{"formula": "Sn3As2", "sg": "Pn-3m", "case": "under 1.5 GPa pressure", "xc": "r²SCAN", "remark": "doubtful: the k-mesh, or the interpolation on it, may be too coarse", "electronic DOS in a window of about ±0.2 eV centered on the Fermi energy [states/eV per atom]": 0.273}
{"formula": "PdNiIn3", "sg": "P3m1", "case": "+0.75% uniaxial strain parallel to [11-20]", "xc": "GGA-PBEsol", "electronic DOS in a window of about ±0.2 eV centered on the Fermi energy [states/eV per atom]": 0.309, "strain energy per atom [meV atom⁻¹]": 0.350, "axial stress under uniaxial loading (tensile positive) [GPa]": 0.806}
{"formula": "NiAuMg2", "sg": "P4/mmm", "xc": "optB86b-vdW", "electronic DOS in a window of about ±0.2 eV centered on the Fermi energy [states/eV per atom]": 0.453, "⟨v_F⟩ [10⁵ m/s]": 6.787}
{"formula": "Si7C", "sg": "P-43m", "case": "using the Ge7C cell parameters", "xc": "GGA-PBEsol", "electronic DOS in a window of about ±0.2 eV centered on the Fermi energy [states/eV per atom]": 0.063}